Calculated properties

## Pt [Im-3m]
r²SCAN results
remark: doubtful: it includes the strain energy of another functional's geometry
energy relative to the fcc structure: 87.13 meV/atom

## trigonal Ge7C [#156]
DFT-LDA results
remark: doubtful
density of states within about 0.2 eV of the Fermi level: 0.076 states/eV per atom